With GGA-PBE, we obtain for Sn2Ge2SeTe3 [Cm] (+0.8% uniaxial strain along [001]) a lattice parameter a of 7.694 Å, a b lattice parameter of 4.297 Å, a cell parameter along the c axis of 14.63 Å, a mass density of 5.929 g cm⁻³, a mean nearest-neighbour distance of 2.858 Å and a shortest Te nearest-neighbour distance of 2.862 Å.

Calculations on wurtzite AlAs (with the lattice vectors of GaAs) with GFN1-xTB (tight binding) yield an elastic tensor component C44 of 20.32 GPa.

As measured, Si (Cmcm) has a band gap of 1.3 eV (orthorhombic o-Si24 (CAS zeolite type), quasidirect, approximate). With GW (G₀W₀@PBE), we obtain for open-framework Si (Si24) (remark: doubtful: the step to a band edge, which was taken from another method's bands, may not hold here) a theoretical band gap of 1.00 eV.

With GGA-PBEsol, we obtain for rhombohedral InGaZnO4 [#160] (-1% [11-20] uniaxial strain) (remark: doubtful) a hole effective mass mh* harmonically averaged over directions of 0.997 m_e.

With GGA-PBE, we obtain for a sheet of C (-1.2% biaxial strain in its plane) a strain energy per atom of 10.11 meV atom⁻¹ and a mean in-plane 2D stress (positive = tensile) of -5.266 N/m.

Calculations on In4PAsSb2 [P1] with PET-OMat-S (machine-learned potential) yield a lowest optical phonon frequency at Γ (imaginary shown as negative) of 32.23 cm^-1.

With GGA-PBE, we obtain for WMo7 [P2/m] (+1.2% biaxial strain in the (100) plane) an average DOS within approximately ±0.2 eV of the Fermi level of 0.621 states/eV per atom.

Calculations on cubic HfWC2 [#227] with PET-OMAD-S (machine-learned potential) yield an energy relative to the R-3m ordering of -0.666 meV atom⁻¹.